Task: estimate the DFT (r2SCAN) result for the (11-20) surface of Ba9La2Ti12O36 in P3m1.
Answer: surface energy 1.14 J/m²

Task: estimate the r2SCAN+U result for TaW₅O₁₈(NO₂) in Cm.
Answer: calculated band gap 1.54 eV